Calculated properties

| compound | symmetry | case | functional | remark | hole conductivity effective mass (directional harmonic mean) [m0] |
|---|---|---|---|---|---|
| MgCdHgTe3 | #8 | - | SCAN+rVV10 | - | 0.188 |
| InSbS | #12 | nanosheet, number of layers: 4 | mTASK | - | 5.738 |
| lanthanum lutetium oxide | #194 | - | TM | doubtful | 2.697 |
| GaSBr | #31 | - | rVV10 | doubtful | 1.177 |
| KTl2F7 | #65 | - | DFT (PBEsol) | doubtful | 2.550 |
| BaCa3Ge2 | Pmc21 | - | optPBE-vdW | doubtful: the gap is so narrow that the bands may be inverted | 0.278 |
| MoSSe | R3m | sheet, 1 layer | r2SCAN+D3(BJ)+SOC | - | 0.566 |
| Sn5GeN8 | #166 | - | v2-sregTM | - | 0.815 |
| magnesium tungstate | #15 | - | rev-vdW-DF2 | doubtful | 1.499 |
| AgCoF4 | #65 | - | hybrid DFT (HSE06) | not the ground state; doubtful | 2.175 |
| SrCaZnN2 | #107 | - | DFT (r2SCAN) | doubtful | 0.806 |
| K2HfHF5 | #38 | - | DFT (PBEsol) | doubtful | 7.283 |
| HgZn3Te4 | Cm | - | BEEF-vdW | - | 0.130 |
| Mg5STe4 | #119 | - | DFT (r2SCAN) | - | 0.530 |
| Cu2InAlTe4 | I-4 | - | DFT (r2SCAN) | - | 0.227 |
| HfSeH2 | #166 | nanosheet, layer count 1 | DFT (PBEsol) | - | 0.549 |